When a free-standing 1.14 nm thick (001) film of TaP (I41md) (8 atomic layers, unlike faces with the top one Ta-terminated, with 9 O atoms/nm² adsorbed in an ordered layer on the top face, 300 K, current along the less conductive in-plane <100> axis) is calculated with PBEsol on rescaled r2SCAN geometries (remark: not checked against measurements), the ballistic conductance per width is 4.55 G₀/nm, the ballistic conductance per cross-sectional area is 0.311 ×10¹⁵ S/m², the ratio to the bulk's ballistic conductance per area is 6.10 and the ratio to the bulk's conductivity (at the same constant relaxation time) is 5.57.
When a free-standing (112) slab, 0.66 nm thick, of niobium monophosphide (#109) (asymmetric slab of 6 atomic layers, ordered F adlayer of 3.4 atoms/nm² on the Nb-terminated top surface, T = 300 K, transport along [1-10]) is calculated with PBEsol on rescaled r2SCAN geometries (remark: not checked against measurements; functionals differ widely on its moments), the ballistic conductance per width is 2.89 G₀/nm, the ballistic conductance per cross-sectional area is 0.344 ×10¹⁵ S/m², the ratio to the bulk's ballistic conductance per area is 4.78, the ratio to the bulk's conductivity (at the same constant relaxation time) is 1.79 and the ratio to the clean film's ballistic conductance (along the same crystal direction) is 0.621.
When a free-standing (01-12) slab, 0.42 nm thick, of Pt2Al3 intermetallic (#164) (number of atomic layers: 6, T: 300 K, transport axis: [01-1-1]) is calculated with PBEsol + non-self-consistent spin-orbit coupling on rescaled r2SCAN geometries (remark: not checked against measurements), the ballistic conductance per width is 2.27 G₀/nm, the ballistic conductance per cross-sectional area is 0.417 ×10¹⁵ S/m², the ratio to the bulk's ballistic conductance per area is 0.976 and the ratio to the bulk's conductivity (at the same constant relaxation time) is 0.515.
We ran RPBE on rescaled r2SCAN geometries on a free-standing (100) slab, 1.06 nm thick, of titanium(III) nitride (#225) (thickness: 5 atomic layers, top-side adsorbate: ordered H at 5.6 atoms/nm², temperature: 300 K, transport direction: [011]) (remark: not checked against measurements) and found that its ballistic conductance per width is 15.4 G₀/nm, its ballistic conductance per cross-sectional area is 1.12 ×10¹⁵ S/m², its ratio to the bulk's ballistic conductance per area is 0.910, its ratio to the bulk's conductivity (at the same constant relaxation time) is 0.817 and its ratio to the clean film's ballistic conductance (along the same crystal direction) is 0.888.
When a free-standing (111) slab, 1.19 nm thick, of metallic silver (#225) (thickness: 5 atomic layers, top-side adsorbate: ordered F at 6.9 atoms/nm², temperature: 300 K, transport direction: [1-21]) is calculated with DFT (r2SCAN) (remark: not checked against measurements), the ballistic conductance per width (Fermi level shifted by -0.2 eV) is 11.1 G₀/nm, the ballistic conductance per width (Fermi level shifted by -0.1 eV) is 11.0 G₀/nm, the ballistic conductance per width (Fermi level shifted by +0.1 eV) is 11.3 G₀/nm and the ballistic conductance per width (Fermi level shifted by +0.2 eV) is 11.2 G₀/nm.
When a free-standing 1.1 nm thick (100) film of CuAl2 (I4/mcm) (11 atomic layers, both faces Al-terminated and cut 1.09 Å above the next Al layer, with 3.5 N atoms/nm² adsorbed in an ordered layer on the top face, 300 K, current along [001]) is calculated with RPBE on rescaled r2SCAN geometries (remark: not checked against measurements; partly reconstructed from the ideal cut), the ballistic conductance per width (Fermi level shifted by -0.2 eV) is 9.22 G₀/nm, the ballistic conductance per width (Fermi level shifted by -0.1 eV) is 9.31 G₀/nm, the ballistic conductance per width (Fermi level shifted by +0.1 eV) is 8.11 G₀/nm and the ballistic conductance per width (Fermi level shifted by +0.2 eV) is 8.30 G₀/nm.
We ran DFT (r2SCAN) on a free-standing 0.47 nm thick (110) film of TaN (Fm-3m) (3 atomic layers, 300 K, current along [1-10]) (remark: not checked against measurements; magnetic here, unlike the bulk, perhaps spuriously; functionals differ widely on its moments; another spin state competes) and found that its ballistic conductance per width (Fermi level shifted by -0.2 eV) is 7.26 G₀/nm, its ballistic conductance per width (Fermi level shifted by -0.1 eV) is 7.12 G₀/nm, its ballistic conductance per width (Fermi level shifted by +0.1 eV) is 7.07 G₀/nm and its ballistic conductance per width (Fermi level shifted by +0.2 eV) is 6.90 G₀/nm.
When a free-standing (001) slab, 1.82 nm thick, of hafnium disilicide (#63) (number of atomic layers: 10, T: 300 K, transport axis: [1-10]) is calculated with RPBE on rescaled r2SCAN geometries (remark: not checked against measurements), the ballistic conductance per width is 4.36 G₀/nm, the ballistic conductance per cross-sectional area is 0.184 ×10¹⁵ S/m², the ratio to the bulk's ballistic conductance per area is 0.734 and the ratio to the bulk's conductivity (at the same constant relaxation time) is 0.522.
When a free-standing (100) slab, 1.86 nm thick, of ScAl intermetallic (#221) (thickness 11 atomic layers, two Al-terminated surfaces, T = 300 K, I ∥ [010]) is calculated with RPBE on rescaled r2SCAN geometries (remark: not checked against measurements), the ballistic conductance per width (Fermi level shifted by -0.2 eV) is 10.3 G₀/nm, the ballistic conductance per width (Fermi level shifted by -0.1 eV) is 9.92 G₀/nm, the ballistic conductance per width (Fermi level shifted by +0.1 eV) is 8.51 G₀/nm and the ballistic conductance per width (Fermi level shifted by +0.2 eV) is 8.95 G₀/nm.
We ran DFT (r2SCAN) on a free-standing (01-11) slab, 0.7 nm thick, of tantalum heminitride (#164) (slab of 9 atomic planes cleaved to leave Ta 0.18 Å above the underlying N plane on each face, conduction along [2-1-10] at 300 K) (remark: not checked against measurements) and found that its ballistic conductance per width is 4.58 G₀/nm, its ballistic conductance per cross-sectional area is 0.506 ×10¹⁵ S/m², its ratio to the bulk's ballistic conductance per area is 0.720 and its ratio to the bulk's conductivity (at the same constant relaxation time) is 0.513.
When a free-standing (110) slab, 1.74 nm thick, of tantalum(IV) carbide (#225) (number of atomic layers: 11, T: 300 K, transport axis: [1-10]) is calculated with PBEsol + non-self-consistent spin-orbit coupling on rescaled r2SCAN geometries (remark: not checked against measurements), the ballistic conductance per width (Fermi level shifted by -0.2 eV) is 13.7 G₀/nm, the ballistic conductance per width (Fermi level shifted by -0.1 eV) is 13.8 G₀/nm, the ballistic conductance per width (Fermi level shifted by +0.1 eV) is 12.9 G₀/nm and the ballistic conductance per width (Fermi level shifted by +0.2 eV) is 12.4 G₀/nm.
When a free-standing 1.91 nm thick (001) film of RhSi (Pnma) (24 atomic layers, both faces Si-terminated and cut 0.93 Å above the next Rh layer, 300 K, current along [100]) is calculated with RPBE on rescaled r2SCAN geometries (remark: not checked against measurements), the ballistic conductance per width is 3.03 G₀/nm, the ballistic conductance per cross-sectional area is 0.121 ×10¹⁵ S/m², the ratio to the bulk's ballistic conductance per area is 1.05 and the ratio to the bulk's conductivity (at the same constant relaxation time) is 1.03.
We ran DFT (r2SCAN) on a free-standing (100) slab, 1.76 nm thick, of triniobium aluminide (#223) (13 atomic layers thick, Al/Nb-terminated on both sides, at 300 K, current parallel to the better-conducting in-plane <100> axis) (remark: not checked against measurements; magnetic here, unlike the bulk, perhaps spuriously; functionals differ widely on its moments) and found that its ballistic conductance per width is 9.57 G₀/nm, its ballistic conductance per cross-sectional area is 0.422 ×10¹⁵ S/m², its ratio to the bulk's ballistic conductance per area is 0.438, its ratio to the bulk's conductivity (at the same constant relaxation time) is 0.273 and its share of the ballistic conductance in the better-conducting spin channel is 50 %.
When a free-standing 0.69 nm thick (100) film of NbAs (I41md) (4 atomic layers, with 2.4 Cl atoms/nm² adsorbed in an ordered layer on the top face, 300 K, current along [001]) is calculated with DFT (r2SCAN) (remark: not checked against measurements; a slightly lower magnetic state may exist), the ballistic conductance per width (Fermi level shifted by -0.2 eV) is 0.892 G₀/nm, the ballistic conductance per width (Fermi level shifted by -0.1 eV) is 1.41 G₀/nm, the ballistic conductance per width (Fermi level shifted by +0.1 eV) is 1.48 G₀/nm and the ballistic conductance per width (Fermi level shifted by +0.2 eV) is 1.41 G₀/nm.
We ran DFT (r2SCAN) on a free-standing 3.21 nm thick (001) film of Al3Ti (I4/mmm) (D022 structure, 15 atomic layers, both faces Al-terminated, 300 K, current along [110]) (remark: not checked against measurements) and found that its ballistic conductance per width (Fermi level shifted by -0.2 eV) is 18.6 G₀/nm, its ballistic conductance per width (Fermi level shifted by -0.1 eV) is 16.9 G₀/nm, its ballistic conductance per width (Fermi level shifted by +0.1 eV) is 15.3 G₀/nm and its ballistic conductance per width (Fermi level shifted by +0.2 eV) is 14.8 G₀/nm.
We ran DFT-PBEsol on a free-standing 1.19 nm thick (0001) film of Co (P63/mmc) (6 atomic layers, with 9.6 Cl atoms/nm² adsorbed in an ordered layer on the top face, 300 K, current along [1-100]) (remark: not checked against measurements; the adsorbed atoms are so close that they probably repel and overlap) and found that its ballistic conductance per width (Fermi level shifted by -0.2 eV) is 15.6 G₀/nm, its ballistic conductance per width (Fermi level shifted by -0.1 eV) is 15.9 G₀/nm, its ballistic conductance per width (Fermi level shifted by +0.1 eV) is 17.0 G₀/nm and its ballistic conductance per width (Fermi level shifted by +0.2 eV) is 17.7 G₀/nm.
We ran RPBE on rescaled r2SCAN geometries on a free-standing 0.49 nm thick (100) film of Ni2Si (Pnma) (12 atomic layers, both faces Ni-terminated and cut 0.63 Å above the next Ni layer, 300 K, current along [010]) (remark: not checked against measurements) and found that its ballistic conductance per width (Fermi level shifted by +0.1 eV) is 4.46 G₀/nm.
We ran PBEsol + non-self-consistent spin-orbit coupling on rescaled r2SCAN geometries on a free-standing (101) slab, 1.26 nm thick, of Ru2Al3 intermetallic (#139) (21 atomic layers, symmetric Al termination, as-cut d12 = 0.58 Å to the subsurface Al layer, T = 300 K, I ∥ [010]) (remark: not checked against measurements) and found that its ballistic conductance per width (Fermi level shifted by -0.2 eV) is 8.47 G₀/nm, its ballistic conductance per width (Fermi level shifted by -0.1 eV) is 9.82 G₀/nm, its ballistic conductance per width (Fermi level shifted by +0.1 eV) is 7.73 G₀/nm and its ballistic conductance per width (Fermi level shifted by +0.2 eV) is 6.66 G₀/nm.
When a free-standing 1.28 nm thick (100) film of NiSi (Pnma) (20 atomic layers, both faces Si-terminated and cut 0.87 Å above the next Ni layer, with 5.4 F atoms/nm² adsorbed in an ordered layer on the top face, 300 K, current along [010]) is calculated with PBEsol on rescaled r2SCAN geometries (remark: not checked against measurements), the ballistic conductance per width is 9.12 G₀/nm, the ballistic conductance per cross-sectional area is 0.554 ×10¹⁵ S/m², the ratio to the bulk's ballistic conductance per area is 0.959, the ratio to the bulk's conductivity (at the same constant relaxation time) is 0.580 and the ratio to the clean film's ballistic conductance (along the same crystal direction) is 1.04.
We ran RPBE on rescaled r2SCAN geometries on a free-standing (100) slab, 0.45 nm thick, of hafnium(III) nitride (#225) (number of atomic layers: 2, T: 300 K, transport axis: [001]) (remark: not checked against measurements) and found that its ballistic conductance per width (Fermi level shifted by -0.2 eV) is 6.60 G₀/nm, its ballistic conductance per width (Fermi level shifted by -0.1 eV) is 7.03 G₀/nm, its ballistic conductance per width (Fermi level shifted by +0.1 eV) is 6.93 G₀/nm and its ballistic conductance per width (Fermi level shifted by +0.2 eV) is 6.99 G₀/nm.
We ran RPBE on rescaled r2SCAN geometries on a free-standing (110) slab, 3.99 nm thick, of columbium (#229) (number of atomic layers: 17, T: 300 K, transport axis: [1-1-1]) (remark: not checked against measurements; a lower magnetic state may have been missed) and found that its ballistic conductance per width (Fermi level shifted by -0.2 eV) is 82.3 G₀/nm, its ballistic conductance per width (Fermi level shifted by -0.1 eV) is 81.6 G₀/nm, its ballistic conductance per width (Fermi level shifted by +0.1 eV) is 71.8 G₀/nm and its ballistic conductance per width (Fermi level shifted by +0.2 eV) is 66.6 G₀/nm.
When a free-standing 1.25 nm thick (0001) film of Pd2Si (P-62m) (7 atomic layers, both faces Pd/Si-terminated and cut 1.75 Å above the next Pd/Si layer, 300 K, current along [11-20]) is calculated with PBEsol on rescaled r2SCAN geometries (remark: not checked against measurements), the ballistic conductance per width (Fermi level shifted by -0.2 eV) is 4.77 G₀/nm, the ballistic conductance per width (Fermi level shifted by -0.1 eV) is 4.14 G₀/nm, the ballistic conductance per width (Fermi level shifted by +0.1 eV) is 4.49 G₀/nm and the ballistic conductance per width (Fermi level shifted by +0.2 eV) is 5.08 G₀/nm.
When a free-standing (112) slab, 1.88 nm thick, of Al3Hf intermetallic (#139) (Al3Ti-type (D0₂₂), 8 atomic layers, at 300 K, current direction [11-1]) is calculated with PBEsol + non-self-consistent spin-orbit coupling on rescaled r2SCAN geometries (remark: not checked against measurements), the ballistic conductance per width is 7.90 G₀/nm, the ballistic conductance per cross-sectional area is 0.326 ×10¹⁵ S/m², the ratio to the bulk's ballistic conductance per area is 0.680 and the ratio to the bulk's conductivity (at the same constant relaxation time) is 0.431.
When a free-standing (010) slab, 2.25 nm thick, of titanium disilicide (#63) (slab of 16 atomic planes cleaved to leave Si 1.99 Å above the underlying Ti plane on each face, conduction along [100] at 300 K) is calculated with RPBE on rescaled r2SCAN geometries (remark: not checked against measurements), the ballistic conductance per width (Fermi level shifted by -0.2 eV) is 13.6 G₀/nm, the ballistic conductance per width (Fermi level shifted by -0.1 eV) is 12.4 G₀/nm, the ballistic conductance per width (Fermi level shifted by +0.1 eV) is 12.2 G₀/nm and the ballistic conductance per width (Fermi level shifted by +0.2 eV) is 11.4 G₀/nm.